Calculated properties

* chalcopyrite CuBS2, temperature: 600, bands: hse06, doping: 21: r²SCAN's bands fitted to HSE06's (with spin-orbit coupling) band gap E_g used in the calculation (HSE06 including spin–orbit interaction, overlap counted as negative) 2.76 eV
* ScInSe2 in R-3m, temperature: 600, bands: hse06, doping: 19: r²SCAN's bands fitted to HSE06's (with spin-orbit coupling) band gap E_g used in the calculation (HSE06 including spin–orbit interaction, overlap counted as negative) 0.44 eV
* AgInTeSe in I2_12_12_1, temperature: 600, bands: hse06, doping: 19: r²SCAN's bands fitted to HSE06's (with spin-orbit coupling) band gap E_g used in the calculation (HSE06 including spin–orbit interaction, overlap counted as negative) 0.81 eV
* Cd5OS4 in I-4m2, temperature: 900, bands: hse06, doping: 19: r²SCAN's bands fitted to HSE06's (with spin-orbit coupling) band gap E_g used in the calculation (HSE06 including spin–orbit interaction, overlap counted as negative) 1.70 eV
* Na2ZnSiTe4 in I-42m, temperature: 900, bands: hse06, doping: 19: r²SCAN's bands fitted to HSE06's (with spin-orbit coupling) band gap E_g used in the calculation (HSE06 including spin–orbit interaction, overlap counted as negative) 1.04 eV
* Zn4(P2S6)3 in C2/m, temperature: 900, bands: hse06, doping: 19: r²SCAN's bands fitted to HSE06's (with spin-orbit coupling) band gap E_g used in the calculation (HSE06 including spin–orbit interaction, overlap counted as negative) 2.77 eV